First-principles data

Within LAK on r2SCAN geometries, an O atom (bonded to 1 Ga and 3 Zn; 3.14 Å from the defect) at an O vacancy holding two H (charge +2; as one H on metal and a hydroxyl; the missing O was bonded to 1 Ga and 3 Zn; nearest metals Zn at 1.7 Å, Zn at 2.0 Å, Zn at 2.9 Å, Ga at 3.0 Å and Zn at 3.1 Å) in amorphous gallium zinc oxide with an atomic Ga:Zn ratio of 1:2 (remark: such values missed their lab check; a learned potential made the glass; includes a lasting rearrangement of the glass) is found to have a ¹⁷O QCC (C_Q) of -2.95 MHz.

The band of the scissor of NH2 bonded to Si (4 modes per cell) at the reacting site before the step N-H* + HfCl4 → N-HfCl3* + HCl on a-Si3N4 surface (4.3 NH2 nm⁻², 4.3 NH nm⁻²) (computational cell 1.2 nm² in area) was studied in r2SCAN+rVV10 (remark: such values missed their lab check in r2SCAN+rVV10; one small patch, and a learned potential made the glass), where its harmonic freq. (intensity-weighted avg.) equals 1551 cm⁻¹ and its harmonic vibrational frequency upon H-to-D isotopic substitution equals 1162 cm⁻¹.

Within HSE06, Al on Ga's site next to Mn on Ga's site in wurtzite GaN in P63mc (charge +1, spin 3/2, about C1 symmetry, nucleus: Ga with 4 N at 1.93 to 1.95 Å, 3.24 Å from the atom with the most spin) (remark: the isotropic part lacks core polarization) is found to have a ⁶⁹Ga isotropic hyperfine coupling of 22.1 MHz and a ⁶⁹Ga anisotropic hyperfine parameter b (A∥ = a + 2b) of 1.83 MHz.

Within r2SCAN-D4/SMD//B3LYP-D4, the cleavage of the Al–N bond by aqueous OH⁻ in the AlF2(H2O)-NHAl(OH)2(H2O) cluster model of AlN (hydrolytic pathway, 1 M etchant, 3 added explicit waters) (remark: this method missed its lab check; the change with temperature is unreliable; the metal has fewer neighbors than in many solids, so may react far more easily than its film; the metal may hold too few waters; ωB97M-V's barriers on metals are below measured ones; forms with a further bridge, which can be much lower, were left out) is found to have a base-10 logarithm of the per-bond Eyring rate in s⁻¹ at 80 °C and an etchant concentration of 1 mol L⁻¹ of 7.2.